Relaxed structures from a DFT study of these cases:
- Zn in place of one N atom in the top plane of the TiN(100) surface
- Zn in place of one N atom 2.1 Å below the TiN(100) surface
- Zn in place of one N atom 4.3 Å below the TiN(100) surface

They can include metastable forms, forms that only their symmetry keeps from distorting, and reference structures, such as a clean host or a free molecule. Many lattices were held, and may come from another functional. Learned potentials proposed many of the starting structures, and made any amorphous part.

A slab (47 N, 48 Ti and 1 Zn atoms), relaxed in rev-vdW-DF2 with the first 32 atoms held:
96
Lattice="8.4645 0 0 0 8.4645 0 0 0 24.1" pbc="T T F"
N 0 0 5.5
Ti 2.116 0 5.5
N 4.232 0 5.5
Ti 6.348 0 5.5
Ti 0 2.116 5.5
N 2.116 2.116 5.5
Ti 4.232 2.116 5.5
N 6.348 2.116 5.5
N 0 4.232 5.5
Ti 2.116 4.232 5.5
N 4.232 4.232 5.5
Ti 6.348 4.232 5.5
Ti 0 6.348 5.5
N 2.116 6.348 5.5
Ti 4.232 6.348 5.5
N 6.348 6.348 5.5
Ti 0 0 7.616
N 2.116 0 7.616
Ti 4.232 0 7.616
N 6.348 0 7.616
N 0 2.116 7.616
Ti 2.116 2.116 7.616
N 4.232 2.116 7.616
Ti 6.348 2.116 7.616
Ti 0 4.232 7.616
N 2.116 4.232 7.616
Ti 4.232 4.232 7.616
N 6.348 4.232 7.616
N 0 6.348 7.616
Ti 2.116 6.348 7.616
N 4.232 6.348 7.616
Ti 6.348 6.348 7.616
N 0 0 9.734
N 4.232 0 9.737
Ti 0 2.116 9.719
N 2.116 2.116 9.737
Ti 4.232 2.116 9.721
N 6.349 2.116 9.737
N 0 4.233 9.734
Ti 2.115 4.234 9.724
N 4.232 4.233 9.737
Ti 6.35 4.234 9.724
Ti 0 6.349 9.731
N 2.116 6.348 9.734
Ti 4.232 6.348 9.719
N 6.349 6.348 9.734
Ti 2.115 8.463 9.724
Ti 6.35 8.463 9.724
N 2.118 0.002 11.817
N 6.347 0.002 11.817
N 0 2.117 11.813
N 4.232 2.116 11.803
N 2.118 4.231 11.817
N 6.347 4.231 11.817
N 0 6.349 11.826
N 4.233 6.349 11.813
Ti 0 0.008 11.859
Ti 4.232 0.012 11.861
Ti 2.128 2.116 11.861
Ti 6.337 2.116 11.861
Ti 0 4.225 11.86
Ti 4.232 4.221 11.861
Ti 2.124 6.348 11.859
Ti 6.341 6.349 11.859
Ti 0 2.117 13.895
Ti 4.232 2.116 13.886
Ti 2.084 4.265 13.923
Ti 6.381 4.265 13.923
Ti 0 6.349 13.871
Ti 4.232 6.349 13.895
Ti 2.084 8.432 13.923
Ti 6.381 8.432 13.923
N 0 0.002 13.984
N 4.233 0.005 13.962
N 2.121 2.116 13.961
N 6.344 2.116 13.961
N 0 4.231 13.984
N 4.233 4.227 13.962
N 2.118 6.349 13.984
N 6.347 6.349 13.984
Ti 4.232 0.037 15.934
Ti 2.153 2.116 15.934
Ti 6.312 2.116 15.934
Ti 4.233 4.196 15.934
Ti 0 0.129 15.982
Ti 0 4.104 15.982
Ti 2.245 6.349 15.982
Ti 6.22 6.349 15.982
N 0 2.117 16.112
N 4.232 2.116 16.11
N 2.114 4.235 16.104
N 6.351 4.235 16.104
N 4.233 6.349 16.112
N 2.114 8.463 16.104
N 6.351 8.462 16.104
Zn -0.001 6.349 17.612

A slab (47 N, 48 Ti and 1 Zn atoms), relaxed in rev-vdW-DF2 with the first 32 atoms held:
96
Lattice="8.4645 0 0 0 8.4645 0 0 0 24.1" pbc="T T F"
N 0 0 5.5
Ti 2.116 0 5.5
N 4.232 0 5.5
Ti 6.348 0 5.5
Ti 0 2.116 5.5
N 2.116 2.116 5.5
Ti 4.232 2.116 5.5
N 6.348 2.116 5.5
N 0 4.232 5.5
Ti 2.116 4.232 5.5
N 4.232 4.232 5.5
Ti 6.348 4.232 5.5
Ti 0 6.348 5.5
N 2.116 6.348 5.5
Ti 4.232 6.348 5.5
N 6.348 6.348 5.5
Ti 0 0 7.616
N 2.116 0 7.616
Ti 4.232 0 7.616
N 6.348 0 7.616
N 0 2.116 7.616
Ti 2.116 2.116 7.616
N 4.232 2.116 7.616
Ti 6.348 2.116 7.616
Ti 0 4.232 7.616
N 2.116 4.232 7.616
Ti 4.232 4.232 7.616
N 6.348 4.232 7.616
N 0 6.348 7.616
Ti 2.116 6.348 7.616
N 4.232 6.348 7.616
Ti 6.348 6.348 7.616
N -0.001 0.001 9.744
Ti 2.116 0.004 9.738
N 4.233 0.001 9.744
Ti 6.348 0.009 9.722
N 2.116 2.116 9.735
Ti 4.241 2.116 9.722
N 6.348 2.116 9.743
Ti 8.456 2.116 9.722
N -0.001 4.231 9.744
Ti 2.116 4.229 9.738
N 4.233 4.231 9.744
Ti 6.348 4.223 9.722
N 2.116 6.348 9.691
Ti 4.236 6.348 9.738
N 6.348 6.348 9.735
Ti 8.461 6.348 9.738
Ti 2.116 6.348 11.733
N 2.116 0.004 11.834
N 6.348 0.004 11.824
Ti 2.116 2.116 11.843
N 4.236 2.116 11.824
N 8.46 2.116 11.824
N 2.116 4.228 11.834
N 6.348 4.228 11.824
N 4.236 6.348 11.834
Ti 6.348 6.348 11.842
N 8.46 6.348 11.834
Ti 6.348 2.116 11.874
Ti 0.005 4.237 11.88
Ti 4.228 4.237 11.88
Ti 0.005 8.46 11.88
Ti 4.228 8.46 11.88
Ti 6.348 0.004 13.946
Ti 2.116 0.164 13.919
Ti 4.237 2.116 13.946
Ti 8.46 2.116 13.946
Ti 2.116 4.068 13.919
Ti 6.348 4.228 13.946
Ti 4.396 6.348 13.919
Ti 8.3 6.348 13.919
N 4.244 0.011 13.995
N 8.453 0.011 13.995
N 2.116 2.116 14.006
N 6.348 2.116 13.996
N 4.244 4.221 13.995
N 8.453 4.221 13.995
N 6.348 6.348 14.006
Zn 2.116 6.349 14.164
Ti 2.116 2.116 16.015
Ti 6.348 2.116 15.979
Ti 0.018 4.25 15.986
Ti 4.214 4.251 15.986
Ti 6.349 6.348 16.015
Ti 0.018 8.446 15.986
Ti 4.214 8.446 15.986
N 6.348 0.009 16.138
N 4.241 2.116 16.138
N 8.455 2.116 16.138
N 6.348 4.223 16.138
N 2.116 0.011 16.239
N 2.116 4.221 16.239
N 4.244 6.348 16.239
N 8.453 6.348 16.239
Ti 2.116 6.348 16.445

A slab (47 N, 48 Ti and 1 Zn atoms), relaxed in rev-vdW-DF2 with the first 32 atoms held:
96
Lattice="8.4645 0 0 0 8.4645 0 0 0 24.1" pbc="T T F"
N 0 0 5.5
Ti 2.116 0 5.5
N 4.232 0 5.5
Ti 6.348 0 5.5
Ti 0 2.116 5.5
N 2.116 2.116 5.5
Ti 4.232 2.116 5.5
N 6.348 2.116 5.5
N 0 4.232 5.5
Ti 2.116 4.232 5.5
N 4.232 4.232 5.5
Ti 6.348 4.232 5.5
Ti 0 6.348 5.5
N 2.116 6.348 5.5
Ti 4.232 6.348 5.5
N 6.348 6.348 5.5
Ti 0 0 7.616
N 2.116 0 7.616
Ti 4.232 0 7.616
N 6.348 0 7.616
N 0 2.116 7.616
Ti 2.116 2.116 7.616
N 4.232 2.116 7.616
Ti 6.348 2.116 7.616
Ti 0 4.232 7.616
N 2.116 4.232 7.616
Ti 4.232 4.232 7.616
N 6.348 4.232 7.616
N 0 6.348 7.616
Ti 2.116 6.348 7.616
N 4.232 6.348 7.616
Ti 6.348 6.348 7.616
Ti 4.232 2.116 9.585
Ti 2.116 0 9.739
Ti 6.349 0 9.739
Ti 0 2.116 9.71
N 2.107 2.116 9.743
N 6.358 2.116 9.743
Ti 2.116 4.232 9.739
N 4.232 4.241 9.743
Ti 6.349 4.232 9.739
Ti 0 6.348 9.723
Ti 4.232 6.348 9.71
N 4.232 8.455 9.743
N 0 -0.001 9.758
N 0 4.233 9.758
N 2.115 6.349 9.758
N 6.349 6.349 9.758
N 0 2.116 11.847
N 0 6.349 11.848
N 4.232 6.349 11.847
Ti 1.943 2.116 11.917
Zn 4.232 2.116 11.892
Ti 6.521 2.116 11.917
N 2.105 4.243 11.861
N 6.36 4.243 11.861
Ti 0 4.257 11.903
Ti 4.232 4.405 11.917
Ti 2.092 6.348 11.903
Ti 6.372 6.349 11.903
Ti 4.232 8.292 11.917
Ti 0 8.441 11.903
N 2.105 8.453 11.861
N 6.359 8.454 11.861
Ti 2.134 0.018 13.971
Ti 6.331 0.018 13.971
Ti 0 2.116 14.023
N 2.105 2.116 14.047
N 6.36 2.116 14.047
N 0 4.238 14.02
Ti 2.134 4.215 13.971
N 4.232 4.244 14.047
Ti 6.331 4.215 13.971
Ti 0 6.348 13.975
N 2.111 6.349 14.02
Ti 4.232 6.349 14.023
N 6.354 6.349 14.02
N 0 8.459 14.02
N 4.232 8.454 14.047
Ti 4.233 2.116 14.211
Ti 2.094 2.116 16.046
Ti 6.371 2.116 16.046
Ti 0 4.253 16
Ti 4.233 4.255 16.046
Ti 2.095 6.349 16.001
Ti 6.369 6.349 16
Ti 0 8.444 16.001
Ti 4.233 8.443 16.046
N 0 2.116 16.186
N 2.109 4.24 16.182
N 6.356 4.24 16.182
N 0 6.348 16.171
N 4.232 6.349 16.186
N 2.109 8.457 16.182
N 6.356 8.457 16.182
N 4.232 2.116 16.28
